{"compound": "uncovered (111) face of rhodium", "system": "N atom (bonded to 2 C and Si, and to Rh of the surface; one of 2 alike) of intact adsorbed SiH(NMe2)3, adsorbate coverage of 1.01 per nm²", "method": "r2SCAN ΔSCF on r2SCAN+rVV10 geometries", "remark": "not checked against measurements; partly dissociated, with a bond stretched by over 18%; at best metastable, as a reacted form is lower", "N 1s binding energy shift with respect to N bound to 2 C and one Si in gaseous tris(dimethylamino)silane after addition of the adsorbate-free substrate's work function [eV]": -0.41, "initial-state part of the N 1s shift (relative to N bonded to 2 C and Si in gaseous SiH(NMe2)3, after adding the adsorbate-free surface's work function) [eV]": 2.61, "final-state (screening) part of the N 1s shift (relative to N bonded to 2 C and Si in gaseous SiH(NMe2)3, after adding the adsorbate-free surface's work function) [eV]": -3.02}
{"compound": "the aqueous equilibrium [Zn(H2O)6]²⁺ + C3H4N2 ⇌ [Zn(C3H4N2)(H2O)5]²⁺ + H2O", "system": "ligand, in any protonation state: imidazole", "method": "r2SCAN-D4/SMD//B3LYP-D4 with 12 explicit outer waters", "remark": "the same calculation in ωB97M-V/SMD missed its lab check; the method's mean absolute error on like measurements is 1.9 log units", "log₁₀ K_bind (25 °C)": 3.5}
{"compound": "single gas-phase pair of neutral Ga and Nb atoms", "system": "pair potential normalized to the Coulomb repulsion of the bare nuclei, lowest electronic state obtained", "method": "scalar-relativistic r2SCAN", "remark": "not checked against measurements", "screening function χ at an internuclear separation of 0.3 Å": 0.133, "screening function χ at an internuclear separation of 0.35 Å": 0.105, "screening function χ at an internuclear separation of 0.4 Å": 0.0828, "screening function χ at an internuclear separation of 0.45 Å": 0.0665, "screening function χ at an internuclear separation of 0.5 Å": 0.0545, "screening function χ at an internuclear separation of 0.6 Å": 0.0352}
{"compound": "glassy Ga₂O₃", "system": "O atom (neighbours Ga at 1.77 Å (which has 4 O), Ga at 1.80 Å (5 O)), melt-quench model no. 4, without defects, 1 eV smearing, energy calibration from the experimental ZnO peak position", "method": "LAK with a full core hole on r2SCAN geometries", "remark": "not checked against measurements; a learned potential made the glass", "O K-edge absorption cross section at the 1st of 3 peaks [Mb]": 1.08, "maximum cross-section σ_max of O K-edge absorption peak 2 of 3 [Mb]": 0.64, "O K-edge absorption cross section at the 3rd of 3 peaks [Mb]": 0.37}
{"compound": "second transition state in the aqueous cleavage of the Ga-P bond of Ga(OH)2(H2O)-PH2 (a cluster model of GaP) by acid hydrolysis with H3O⁺", "system": "6 further explicit waters, etchant at 1 mol/L, hydrolysis; at this point: Ga-P breaks", "method": "ωB97M-V/SMD//B3LYP-D4", "WBI(Ga–P_leaving)": 0.27, "intrinsic atomic orbital (IAO) charge on the Ga center [e]": 1.30, "net atomic charge of the leaving P from IAO population analysis [e]": 0.14}
{"compound": "clean (0001) facet of Co", "system": "trimethylaluminium adsorbed, 0.84 nm² periodic slab model", "method": "RPBE//r2SCAN+rVV10", "remark": "not checked against measurements; a lower, reacted state exists; the adsorbed molecule has a nearly broken bond", "molecular adsorption energy (negative if bound) [eV]": -0.06}
{"compound": "H-loss channel forming Se(CF₃)⁻ in DEA to gaseous SeH(CF₃)", "method": "B2GP-PLYP-D3(BJ)//ωB97X-D3(BJ)", "remark": "not checked against measurements", "thermochemical threshold Eth(0 K) [eV]": 0.30}
{"compound": "wurtzite Al₀.₇₅Sc₀.₂₅N with hafnium substituted on 6.25% of cation sites and a compensating cation-vacancy concentration of 2.08% of cation sites", "system": "σ = 0, monodomain, single SQS configuration, Al₃₂Sc₁₂Hf₃N₄₈", "method": "GGA-PBEsol", "remark": "not checked against measurements", "elastic tensor component C11 [GPa]": 288, "elastic tensor component C12 [GPa]": 151, "elastic tensor component C13 [GPa]": 127, "elastic tensor component C33 [GPa]": 192, "elastic tensor component C44 [GPa]": 101}
{"compound": "gaseous TeHF", "system": "name: fluorohydridotellurium", "method": "ωB97M-V without VV10//ωB97X-D3(BJ)", "permanent dipole moment [D]": 2.21}
{"compound": "the aqueous cleavage of the Si-O bond of Si(OH)F2-OSiH3 (a cluster model of SiO2) by water (helped by H2PO4⁻)", "system": "3 further explicit waters, etchant at 1 mol/L, associative path", "method": "r2SCAN-D4/SMD//B3LYP-D4", "remark": "this method missed its lab check; the change with temperature is unreliable", "log10 of the per-bond transition state theory rate in s⁻¹ at 80 °C in 1 M etchant": 6.6, "log10 of the per-bond transition state theory rate in s⁻¹ at 160 °C in 1 M etchant": 6.0}
{"compound": "α-quartz SiO₂", "system": "point defect Oᵢ, lowest-energy configuration for each charge state", "method": "HSE", "remark": "the supercell may bias an open shell's anisotropy; not checked against measurements", "lowest principal value of the force dipole tensor at defect charge q = -1, Fermi level at the top of the valence band (positive when it dilates the crystal) [eV]": -2.7, "P2 (principal elastic dipole components ordered P1 ≤ P2 ≤ P3, positive = expansive), q = -1, EF = E_VBM [eV]": 0.4, "largest principal elastic dipole component, q = -1, Fermi level referenced to and set at the VBM (positive sign for lattice dilation) [eV]": 7.2}
{"compound": "wurtzite AlN containing 4.17 at.% boron relative to total cations", "system": "(0001) film, equibiaxial strain -2%, one SQS realization, cell contents Al₄₆B₂N₄₈", "method": "LDA", "remark": "the same calculation in r2SCAN+rVV10 missed its lab check", "kt^2 [%]": 4.1}
{"compound": "amorphous In-Ga-Zn oxide (In:Ga:Zn = 2:3:1)", "system": "In atom (neighbours O at 2.06, 2.10, 2.16, 2.24, 2.27 and 2.36 Å; nearest metal Ga at 3.15 Å; 5.46 Å from the defect) at an O vacancy (charge +1; the missing O was bonded to 1 In and 2 Ga; nearest metals Ga at 1.7 Å, In at 2.1 Å, Ga at 2.3 Å, Ga at 3.2 Å and Ga at 3.7 Å)", "method": "HSE06 on r2SCAN geometries", "remark": "a learned potential made the glass; this form is never the stable one in HSE06", "l = 0 component of the spin population in the atom's PAW augmentation sphere [electrons]": 0.002, "on-site p spin magnetisation within the PAW radius [electrons]": 0.001, "on-site d spin population (PAW sphere) [electrons]": 0.001}
{"compound": "antipolar orthorhombic (Pbca) HfO2 with Al on 12.5% of the cation sites and compensating vacancies on 3.12% of the O sites, with the dopants filling adjacent cation planes in turn, normal to the polar phase's c axis", "system": "stress-free, Hf28Al4O62 cell", "method": "r2SCAN+rVV10", "remark": "not checked against measurements", "energy relative to the polar orthorhombic Pca2_1 phase [meV per formula unit]": 11.4}
{"compound": "electron-induced dipolar dissociation of gaseous CH₂ClBr into H⁻ and CHClBr⁺", "method": "CCSD(T)//ωB97X-D3(BJ)", "remark": "not checked against measurements", "thermochemical threshold Eth(0 K) [eV]": 11.55}
{"compound": "SiH(NMe2)3 adsorbed on β-Si3N4(0001) with 6.0 NH2 and 6.0 NH per nm²", "system": "molecular adsorbate, areal density 0.67 nm⁻²", "method": "r2SCAN+rVV10", "Bader net charge on the adsorbed molecule or its fragments [e]": 0.01, "E_vac(after adsorption) − E_vac(before adsorption) [eV]": -0.06}
{"compound": "baddeleyite-type HfO₂", "system": "N_O–S_O, charge +1, on the O site with 3 Hf at 2.04 to 2.14 Å, atom: S with 1 N at 1.72 Å and 5 Hf at 2.42 to 3.27 Å, part of the defect", "method": "r²SCAN", "QTAIM atomic charge of S in the ground state [e]": -0.34}
{"compound": "N adatom on free-standing monolayer 2H-MoS₂", "method": "r2SCAN+rVV10 with spin–orbit coupling", "remark": "the same atoms are lower as another defect; such values missed their lab check", "trap level Et − Ev (+/0) [eV]": 0.14, "trap depth Ec − Et (+/0) [eV]": 1.59, "defect level ε(+1/0) with respect to the vacuum level [eV]": -5.99, "trap level Et − Ev (0/-) [eV]": 1.21, "trap depth Ec − Et (0/-) [eV]": 0.52, "defect level ε(0/-1) with respect to the vacuum level [eV]": -4.92}
{"compound": "substitutional H on the O site in the TiN(001)/m-HfO₂(010)/TiN(001) MIM stack, O-rich by 7.5 per nm²", "system": "at interface 1, 2.0 Å away from the last atomic plane of the electrode, bonded to 1×Hf and 1×Ti, 9.4×10¹³ cm⁻²", "method": "r²SCAN", "remark": "one site in one model; the defect moves or rebonds away from this site; includes a wider rearrangement of the stack; not checked against measurements", "formation energy at the metal gate Fermi level, chemical potentials from H₂ and O₂ molecules [eV]": 2.13}
{"compound": "gas-phase reaction ZnEt2(NCMe) → ZnEt2 + MeCN", "system": "NCMe: acetonitrile", "method": "PBE0-D3(BJ)", "remark": "not checked against measurements; a ligand is only loosely held", "bond dissociation enthalpy at 298 K [kJ mol⁻¹]": 17.5, "molar reaction entropy Δ_rS_m at 298 K and 1 bar [J/(mol K)]": 113}
{"compound": "Al-doped Ge (Fd-3m, 6.8×10²⁰ cm⁻³, 1.56 at.% substitutional Al)", "system": "periodically repeated neutral dopants, lattice constants fixed at the undoped r2SCAN values", "method": "r²SCAN", "⟨Δa/a⟩ expected on full cell relaxation [%]": 0.047, "doping-induced linear strain coefficient β (ε = βN) [Å3]": 0.69}
{"compound": "N_O defect in melt-quenched amorphous InGaZnO₄ (quench rate: 3 K/ps)", "system": "site-averaged value", "method": "r²SCAN", "remark": "a learned potential made the glass; not checked against measurements, and a related check on crystals missed; the RPA puts such levels lower in energy", "trap depth Ec − Et (+/-) [eV]": 0.75}
{"compound": "amorphous indium zinc oxide with an atomic In:Zn ratio of 1:3", "system": "O atom (bonded to 3 Zn at 1.86 to 1.95 Å), non-defective cell, melt-quench realization 1", "method": "r2SCAN with semicore states", "remark": "such values missed their lab check; a learned potential made the glass", "electric quadrupole coupling constant C_Q of the O-17 nucleus [MHz]": 2.87}
{"compound": "magnesium-doped wurtzite ZnO (50% of cation sites) with dopants only in alternate basal planes", "system": "Zn₂₄Mg₂₄O₄₈ cell at its equilibrium lattice parameters", "method": "r²SCAN", "remark": "the same calculation in HSE06 missed its lab check", "calculated band gap (counting any defect levels) [eV]": 2.33}
{"compound": "gaseous RuS3", "system": "name: ruthenium trisulfide", "method": "ωB97X-D3(BJ)", "Hirshfeld charge of the ruthenium atom [e]": 0.31, "Hirshfeld (stockholder) charge of each S atom [e]": -0.10}
{"compound": "SiF₃CH₃ on Si-terminated MnP-type RhSi(011), axes b < a < c", "method": "RPBE//rev-vdW-DF2", "remark": "the same calculation in rev-vdW-DF2 missed its lab check", "adsorption energy E_ads (negative = bound) [eV]": 0.13, "ΔEf [CH₄(g)/SiH₄(g)/HF(g)/H₂(g) reference] [eV]": -3.24}
{"compound": "amorphous gallium zinc oxide with an atomic Ga:Zn ratio of 2:1", "system": "O atom (bonded to 2 Ga and 2 Zn; 3.61 Å from the defect) at an O vacancy holding one H (charge -1; as H on metal; the missing O was bonded to 3 Ga; nearest metals Ga at 1.9 Å, Ga at 1.9 Å, Ga at 2.3 Å, Zn at 3.2 Å and Ga at 3.3 Å)", "method": "r²SCAN", "remark": "such values missed their lab check; a learned potential made the glass; metals trap two of the electrons, and in HSE06 such forms are almost never as stable as charge +1; the sign means little, as η is near 1", "electric quadrupole coupling constant C_Q of the O-17 nucleus [MHz]": -3.00, "quadrupolar asymmetry": 0.96}
{"compound": "bare W(110)", "system": "reaction Hf(NMe2)4 → C8H23HfN4* + H* (by C-H scission; Hf(NMe2)4 = tetrakis(dimethylamido)hafnium) at a full inhibitor layer of hexanethiol (bound by HexSH → C6H13S* + ½ H2; 6.1 per nm²), 1.48 nm² cell, gas at 10 Pa", "method": "transition-state theory on r2SCAN+rVV10", "remark": "not checked against measurements; from a constrained structure, not a true saddle; the final products' energy is unknown; the inhibitors move aside, over an unknown barrier; with estimated vibrations", "log10(r_net / s⁻¹) per site at 150 °C, competing reactions neglected": -121.4, "log10(r_net / s⁻¹) per site at 250 °C, competing reactions neglected": -99.5, "log10(r_net / s⁻¹) per site at 350 °C, competing reactions neglected": -84.6}
{"compound": "Hf(OtBu)4 adsorbed on bare Cu(111)", "system": "coverage 0.67 per nm², intact", "method": "r2SCAN+rVV10", "Bader net charge on the adsorbed molecule or its fragments [e]": -0.10, "change in work function on adsorption (ΔΦ) [eV]": -1.19}
{"compound": "amorphous indium zinc oxide with an atomic In:Zn ratio of 1:2", "system": "Zn atom (neighbours O at 1.91, 1.94 and 1.94 Å; nearest metal In at 2.99 Å; 2.21 Å from the defect) at an O vacancy (charge +1; the missing O was bonded to 2 In and 2 Zn; nearest metals In at 1.7 Å, Zn at 2.2 Å, Zn at 2.5 Å, In at 2.6 Å and Zn at 2.9 Å)", "method": "HSE06 on r2SCAN geometries", "remark": "a learned potential made the glass; it may ionize in a larger cell; this form is never the stable one in HSE06", "l = 0 component of the spin population in the atom's PAW augmentation sphere [electrons]": 0.014, "on-site p spin magnetisation within the PAW radius [electrons]": 0.027, "on-site d spin population (PAW sphere) [electrons]": 0.014}
{"compound": "TaI₅ + AlI₃ → AlI₄ + TaI₄ reaction with all species adsorbed on Al-terminated Al₃Ta(110)", "method": "optB88-vdW//rev-vdW-DF2", "remark": "this method puts whole depositions too far uphill; a bond is so stretched that an adsorbate may be little more than its pieces", "ΔE_rxn (species adsorbed separately) [eV]": -0.61}
{"compound": "MoCl₄ adsorbed on C₂H₅-precovered Mo(110) with 3.6 C₂H₅ per nm²", "system": "periodic surface cell of 1.12 square nanometres", "method": "rev-vdW-DF2", "remark": "it may split as it lands", "net adsorbate charge (Bader partitioning of the electron density) [e]": -1.57, "ΔΦ_ads [eV]": 1.07, "largest harmonic frequency of the adsorbed species [cm-1]": 306}